Calculated properties

| crystal | space group | method | result |
|---|---|---|---|
| CoFe₃ | Cmme | r²SCAN | reflectance (450 nm) 52 %; reflectance (550 nm) 53 %; reflectance (633 nm) 55 %; reflectance (650 nm) 56 % |
| MoCaKCl₆ | P3̄1c | r²SCAN+U+rVV10 | volume 28.8 Å³/atom |